1. hexafluoroacetylacetone (enol) adsorbed on Si0.5Ge0.5(100), with OH on each dimer's Si and H on its Ge, on alternate sides of the row, coverage 0.82 per nm², intact: r2SCAN+rVV10 (remark: one random arrangement of the alloy; at best metastable, as a reacted form is lower in r2SCAN+rVV10) shortest hydrogen bond donated by surface O-H groups, H···O distance 1.93 Å
2. trimethylsiloxy-functionalized α-cristobalite SiO2(101) (2.4 OSiMe3 and 2.4 OH per nm²) with adsorbed ClF3, coverage 0.61 per nm², intact: r2SCAN+rVV10 (remark: distant slab atoms move, so it may depend on the cell's size; one of several forms of this termination; at best metastable, as a reacted form is lower in r2SCAN+rVV10) shortest H···F hydrogen-bond distance (surface O-H donor) 1.77 Å, largest Cl-F bond length change upon adsorption 0.068 Å
3. PhSH adsorbed on 4H-SiC(0001), with one OH on each top Si atom, coverage 1.02 per nm², intact: r2SCAN+rVV10 (remark: an idealized termination) shortest H···S hydrogen-bond distance (surface O-H donor) 2.50 Å
4. F* on GaN(10-10) (1 NH2 per top-layer Ga, 1 H per top-layer N), coverage 1.01 per nm²: r2SCAN+rVV10 (remark: at best metastable, as a reacted form is lower in r2SCAN+rVV10) shortest H···F hydrogen-bond distance (surface N-H donor) 1.68 Å
5. CO2/a-Si3N4 (4.3 NH2 nm⁻², 4.3 NH nm⁻²), coverage 0.86 per nm², intact: r2SCAN+rVV10 (remark: one small patch, and a learned potential made the glass; the surface is metastable, as it has a lower form; at best metastable, as a reacted form is lower in r2SCAN+rVV10) shortest H···O hydrogen-bond distance (surface N-H donor) 2.27 Å, largest C-O bond length change upon adsorption 0.004 Å
6. HCl adsorbed on a free monolayer of WS2, coverage 0.72 per nm², intact: r2SCAN+rVV10 smallest H-acceptor separation among adsorbate-donated Cl-H···S hydrogen bonds 2.47 Å, largest Cl-H bond length change upon adsorption 0.009 Å
7. HF adsorbed on zinc-blende ZnS(110), with one H2S for each top Zn, a third of them split into SH and H, coverage 0.82 per nm², intact: r2SCAN+rVV10 (remark: the surface is metastable, as it has a lower form) shortest H···F hydrogen-bond distance (surface S-H donor) 1.86 Å, largest F-H bond length change upon adsorption 0.049 Å
8. acetic acid adsorbed on hydroxylated wurtzite ZnO(10-10), with 3.0 terminal OH, 3.0 bridging OH and 3.0 H2O per nm², coverage 0.75 per nm², intact: r2SCAN+rVV10 (remark: at best metastable, as a reacted form is lower in r2SCAN+rVV10) shortest hydrogen bond (O-H···O), adsorbate H to acceptor 1.52 Å, largest O-H bond length change upon adsorption 0.065 Å, largest C-O bond length change upon adsorption -0.052 Å, largest C-H bond length change upon adsorption 0.007 Å